r2SCAN+rVV10 predicts that the etch step (*Si)2(*SiH)Si(OCH3) + HF(g) → (*Si)2SiF(OCH3) + *SiH2 (HF breaking the Si-Si dimer bond) on H/Si(100)-(2×1) with H-Si-Si-H dimers (cell area 1.18 nm²) (remark: this method missed its lab check on barriers) has an intrinsic activation barrier (referenced to the adsorbed reactants) of 1.62 eV, an ETS (relative to separated reactants) of 1.12 eV and a reverse barrier height of 2.64 eV.
HSE06-D3(BJ)//r2SCAN+rVV10 gives the reaction MoCp2H2 → MoH(C5H5)2* + H* (MoCp2H2 = bis(cyclopentadienyl)dihydridomolybdenum) on OH-terminated a-WO₃ (4.1 OH/nm²) as a model for tungsten native oxide (surface cell area 1.46 nm²) (remark: r2SCAN+rVV10 missed its lab check on barriers; a higher saddle may lie on the way; an unconfirmed saddle; one patch of a glass that a learned potential made) a ΔE‡ (from the adsorbed state) of 1.43 eV and an apparent activation energy relative to the separated reactants of 0.06 eV.
HSE06-D3(BJ)//r2SCAN+rVV10 predicts that the reaction H* + H* → H2(g) (recombinative desorption) at two neighbouring top atoms (C-H and C-H) on H-covered diamond(111) (0.88 nm² cell) (remark: r2SCAN+rVV10 missed its lab check on barriers; a spin crossing wasn't calculated) has an activation energy of 4.48 eV and an overall kinetic barrier (largest E_later − E_earlier over all pairs of states, counting desorption) of 4.48 eV.
RPBE//r2SCAN+rVV10 gives the reaction Mg (adatom) + In (top layer) → Mg (top layer) + In (adatom) (an adatom's exchange into the top layer) on clean InP(110) (1.47 nm² cell) (remark: not checked against measurements; its electronic state is in doubt) an activation barrier of 0.73 eV, an activation energy of the reverse reaction of 1.43 eV and an energetic span of the reaction path (largest rise from any state to a later one) of 0.80 eV.
HSE06-D3(BJ)//r2SCAN+rVV10 predicts that the reaction N-H* + Zr(NEtMe)4 → N-Zr(NEtMe)3* + HNEtMe (first ligand exchange) on β-Si₃N₄(0001) surface with 6.0 NH₂/nm² and 6.0 NH/nm² (1.50 nm² supercell) (remark: r2SCAN+rVV10 missed its lab check on barriers) has a transition-state energy relative to the adsorbed state of 0.77 eV, a TS energy vs. separated reactants of -0.21 eV and a reverse activation barrier measured from the adsorbed final state of 0.37 eV.
r2SCAN on r2SCAN+rVV10 geometries predicts that the reaction Al-O + CH3OH → Al-OCH3 + H-O of one molecule with one Al-O bond in amorphous Al2O3 (at the bond with the lowest transition state found) (remark: barely checked against measurements; a learned potential made the glass; probably about 0.2 eV too low, to judge by coupled cluster on molecules; the search is unsure in glasses with a metal; the molecule may have easier ways to react; the attacked bond doesn't fully break; a higher saddle may lie on the way) has a reaction barrier measured from the molecule's most stable state beside the bond of 0.04 eV.
HSE06-D3(BJ)//r2SCAN+rVV10 gives the reaction Mo(C6H6)(C6H6·H)* + H2 → MoH(C6H6)(C6H6·H)* + H* (with that H on an atom that held the fragment, and then MoC12H14 leaves to the gas) on amorphous SiO2 with 4.1 OH per nm², carrying the product of O-H* + Mo(C6H6)2 → O-Mo(C6H6)(C6H6·H)* (surface cell area 1.45 nm²) (remark: not checked against measurements; a lower path may exist; one patch of a glass that a learned potential made; the precursor's own reaction is doubtful; the slab has a lower form) a ΔE‡ (from the adsorbed state) of 0.66 eV and an apparent activation energy relative to the separated reactants of 0.55 eV.
r2SCAN+rVV10 gives the ligand transfer O* + Hhfac → O-H* + hfac*, which hands hfac to a top Cu atom (originally bonded to 3 O) on bare CuO(111) (1.39 nm² cell) (remark: not checked against measurements; a higher saddle may lie on the way; no saddle was found; r2SCAN+rVV10 distorts this crystal's cell; the barrier from the intact adsorbed state is unknown) a forward activation energy, relative to the initial state (IS) of 0.00 eV.
RPBE//r2SCAN+rVV10 gives the etch step (*Si)2GeCl2 + Cl(g) → (*Si)GeCl3 + *Si• (Cl• breaking the Ge-Si back bond, from the Ge side; once the site has reacted with 1 Cl2) on (100)-(2×1) Si₀.₅Ge₀.₅ with one Cl on each dimer atom (bonded neighbors of one Ge in the initial state: Cl (2.14 Å), Cl (2.24 Å), Si (2.37 Å), Si (2.46 Å), lateral cell area 1.22 nm²) (remark: r2SCAN+rVV10 missed its lab check on barriers; includes the strain of a crowded layer; its electronic state is in doubt; one random arrangement of the alloy; semilocal DFT tends to lower or remove radicals' barriers; the etchant has already bound at the start; the path was followed in a higher electronic state; the saddle may be that of another motion) a forward activation energy, relative to the initial state (IS) of 0.05 eV.
HSE06-D3(BJ)//r2SCAN+rVV10 gives the reaction O-H* + AlMe2Cl → O-AlMeCl* + CH4 (first ligand exchange) on hydroxylated monoclinic HfO2(-111), with 2.3 terminal OH and 2.3 bridging OH per nm² (cell area 1.31 nm²) (remark: r2SCAN+rVV10 missed its lab check on barriers) a transition-state energy above the adsorbed reactants of 0.69 eV, an energy of the transition state with respect to the infinitely separated reactants of -2.02 eV and an E(TS) − E(adsorbed products) of 1.69 eV.
rev-vdW-DF2//r2SCAN+rVV10 gives the reaction RuO4 → RuO3* + O* on non-crystalline RuO₂ skin on Ru(0001) carrying 3.8 OH groups per nm² (native oxide of ruthenium, modelled) (surface cell area 1.57 nm²) (remark: r2SCAN+rVV10 missed its lab check on barriers; a structure isn't fully relaxed; includes a rearrangement of the surface; its electronic state is in doubt; one patch of a glass that a learned potential made) a ΔE‡ (from the adsorbed state) of 0.76 eV.
RPBE//r2SCAN+rVV10 predicts that the reaction Hf(NEtMe)4 → C12H31HfN4* + H* (by C-H scission, with the H going to the surface's N; Hf(NEtMe)4 = tetrakis(ethylmethylamido)hafnium) on pristine TiN(100) (surface cell area 1.16 nm²) (remark: r2SCAN+rVV10 missed its lab check on barriers; crowded by its periodic images) has a ΔE‡ (from the adsorbed state) of 1.43 eV and an apparent activation energy relative to the separated reactants of 2.82 eV.